First-principles data

When SiI2(CH3)2* dissociation to SiI(CH3)2* + I* at the (111) surface of copper is calculated with non-spin-polarized r2SCAN+rVV10//rev-vdW-DF2 (remark: the same calculation in rev-vdW-DF2 missed its lab check; these minima needn't be the lowest), the forward barrier from the local minimum just before the transition state is 0.414 eV and the reverse barrier from the local minimum just after the transition state is 2.011 eV.
When CCCHO* dissociation to CHCC* + O* at the (100) surface of rhodium is calculated with non-spin-polarized r2SCAN+rVV10//rev-vdW-DF2 (remark: the same calculation in rev-vdW-DF2 missed its lab check; these minima needn't be the lowest), the forward barrier from the local minimum just before the transition state is 1.377 eV and the reverse barrier from the local minimum just after the transition state is 0.881 eV.
When the reaction C2* → 2 C* on η2-CuAl(001) is calculated with non-spin-polarized r2SCAN+rVV10//rev-vdW-DF2 (remark: the same calculation in rev-vdW-DF2 missed its lab check; these minima needn't be the lowest), the forward barrier from the local minimum just before the transition state is 2.741 eV and the reverse barrier from the local minimum just after the transition state is 1.977 eV.